* TaPt in P4/nmm, (110) surface, 7.1 Å film: DFT-r2SCAN vacuum work function 4.69 eV
* AlW in P4/nmm, no. 129, (001)-oriented surface, thickness t = 11.6 Å: rev-vdW-DF2 vacuum work function 3.82 eV